{"compound": "cubic Ta3Sb", "space_group": "Pm-3n, cubic", "system": "(310) surface plane", "method": "PBEsol", "surface energy per unit area [J/m2]": 2.33}
{"compound": "tetragonal Sn2PtPdZr2", "space_group": "P-4m2, tetragonal", "method": "r²SCAN", "mass density [g/cm3]": 9.27, "formation energy with respect to competing phases [meV per atom]": 1, "cohesive energy [eV per atom]": 5.60}
{"compound": "rhombohedral Ta3CeS6", "space_group": "R32, rhombohedral", "system": "temperature: 300", "method": "r²SCAN", "relative weight of four-phonon processes in the scattering of heat-conducting phonons at room temperature (r2SCAN Boltzmann transport) [%]": 6.1, "phonon mean free path at which the normalized cumulative κL reaches 0.5 (BTE with r2SCAN, T = 300 K) [nm]": 111.6}
{"compound": "trigonal BiPb2AsF4", "space_group": "P3m1, trigonal", "method": "HSE06 with spin-orbit coupling", "single-axis share of the spin texture at the conduction band minimum in HSE06 [%]": 50, "CBM spin splitting (HSE06) [meV]": 141, "HSE06 band gap including spin-orbit coupling [eV]": 0.99, "single-axis spin fraction at the valence band edge in HSE06 [%]": 50, "HSE06 spin splitting at the valence band maximum [meV]": 51, "HSE06 linear spin-splitting constant α_VBM [eV Å]": 0.82}
{"compound": "hexagonal GaCdHf4C2", "space_group": "P-6m2, hexagonal", "method": "PBEsol", "bulk modulus B0 [GPa]": 138}
{"compound": "tetragonal SnRu4Sc3", "space_group": "P4/mmm, tetragonal", "system": "(001) surface plane", "method": "r²SCAN", "surface energy per unit area [J/m2]": 2.00}
{"compound": "cubic cobalt monosulfide (CoS)", "space_group": "F-43m, cubic", "system": "temperature: 300", "method": "HSE06", "remark": "without scattering by spins", "HSE06 BTE lattice thermal conductivity κL in the best-conducting direction at room temperature [W/mK]": 87.43, "average isotopically pure lattice thermal conductivity at room temperature (BTE, HSE06) [W/mK]": 88.31, "a-axis lattice thermal conductivity at room temperature (BTE, HSE06) [W/mK]": 87.43, "lattice thermal conductivity along the b axis at room temperature from the Boltzmann transport equation with HSE06 [W/mK]": 87.43, "κL along c at room temperature (HSE06, phonon BTE) [W/mK]": 87.43}
{"compound": "orthorhombic In2HgTe4", "space_group": "P2_12_12_1, orthorhombic", "method": "r2SCAN+rVV10", "calculated Kane energy at the minimum direct band gap [eV]": 2.72, "calculated absorption onset offset E_onset − Eg [eV]": 0.20}
{"compound": "trigonal W7O26P2", "space_group": "P321, trigonal", "method": "r2SCAN+U", "heat of formation [eV per atom]": -2.19}
{"compound": "vanadium(IV) oxide(M1)", "space_group": "P2_1/c, monoclinic", "method": "r2SCAN+U", "remark": "the magnetic order is undecided", "largest atomic magnetic moment [μB]": 0.82, "saturation magnetic polarisation Js [T]": 0.39, "energy of the lowest non-ferromagnetic order relative to the ferromagnetic state [meV per magnetic atom]": 0.0}
{"compound": "Sr3PbHf4Ge4O20", "space_group": "P2", "method": "r²SCAN", "magnetization M [μB/atom]": 0.00}
{"compound": "rhombohedral sodium trioxovanadate(V) (NaVO3)", "space_group": "R3c, rhombohedral", "method": "r²SCAN", "high-frequency dielectric constant ε∞": 5.10, "lowest Γ-point optical vibrational wavenumber [cm-1]": 98, "highest optical phonon frequency for q → 0 including the nonanalytic term [cm-1]": 935, "mean wavenumber of the polar vibrational modes [cm-1]": 194}
{"compound": "MgBeTi2V2O8", "space_group": "P21", "method": "r2SCAN+U", "calculated absorption onset offset E_onset − Eg [eV]": 0.00, "birefringence value (Δn) at λ = 589 nm": 0.645, "refractive index at a wavelength of 589 nm": 2.12}
{"compound": "monoclinic W2ZrN4", "space_group": "Cc, monoclinic", "method": "r²SCAN", "mean linear thermal expansion coefficient at room temperature within the full quasi-harmonic approximation (r2SCAN) [×10⁻⁶ K⁻¹]": 3.7, "proportion of the positive part of the thermal expansion coefficient α at room temperature cancelled by phonons with Grüneisen parameter γ < 0, from the r2SCAN functional [%]": 0.00, "phonon thermal conductivity divided by linear expansion coefficient at room temperature from r2SCAN [MW/m]": 7.18}
{"compound": "HfZrOs2", "space_group": "Fm-3m", "method": "Meep, on r2SCAN", "wire-grid polarizer extinction ratio at 365 nm [dB]": 44.4, "WGP transmittance at 365 nm [%]": 62}
{"compound": "orthorhombic Al3Ge10P3", "space_group": "Pmm2, orthorhombic", "system": "(100) surface plane", "method": "r2SCAN+rVV10", "remark": "may be polar", "surface energy per unit area [J/m2]": 1.28}
{"compound": "hexagonal GaCdDy", "space_group": "P-62m, hexagonal", "method": "r²SCAN", "heat of formation [eV per atom]": -0.61}
{"compound": "monoclinic WTaTi2C4", "space_group": "P2/m, monoclinic", "method": "r²SCAN", "mass density [g/cm3]": 10.14, "formation energy with respect to competing phases [meV per atom]": 63, "cohesive energy [eV per atom]": 7.66, "DOS at the Fermi level [per eV per atom]": 0.32}
{"compound": "monoclinic HgBa4Si", "space_group": "P2_1/m, monoclinic", "method": "r²SCAN", "largest atomic magnetic moment [μB]": 0.16, "saturation magnetic polarisation Js [T]": 0.00, "spin polarization ratio at the Fermi energy (absolute value) [%]": 0.00, "energy of the lowest non-ferromagnetic order relative to the ferromagnetic state [meV per magnetic atom]": -15}
{"compound": "monoclinic SnZn16P12", "space_group": "C2/c, monoclinic", "method": "r²SCAN", "heat of formation [eV per atom]": -0.24}
{"compound": "monoclinic RbHf6C2N4F21", "space_group": "Cm, monoclinic", "method": "r2SCANh, of the electrons alone, at long wavelengths", "optical anisotropy Δn": 0.282, "refractive index n": 1.556}
{"compound": "NbVZn4Ga2", "space_group": "P4/mmm", "system": "spin-orbit: if heavy", "method": "r²SCAN", "ρ(300 K) for 8 nm × 8 nm wire (r2SCAN, SOC-corrected where applicable) [μΩ-cm]": 28.6}
{"compound": "orthorhombic GaInSe3", "space_group": "Cmc2_1, orthorhombic", "method": "r2SCAN+rVV10", "magnetization M [μB/atom]": 0.00}
{"compound": "triclinic Ta2Cu3O8", "space_group": "P-1, triclinic", "system": "temperature: 300", "method": "Boltzmann equation in PET-OMat, on a structure that the potential relaxed and DFT didn't", "average phonon broadening relative to mode frequency at room temperature from the BTE with a machine-learning force field [%]": 2.58, "proportion of lattice thermal conductivity due to interband phonon tunnelling at room temperature (Boltzmann transport, machine-learned interatomic potential) [%]": 6.42, "fractional four-phonon scattering rate Γ4/Γ_tot of heat-carrying phonons at room temperature from the Boltzmann transport equation (BTE) using an ML interatomic potential [%]": 7.4, "phonon mean free path at 50% cumulative lattice thermal conductivity at room temperature (BTE, machine-learning potential) [nm]": 34.9}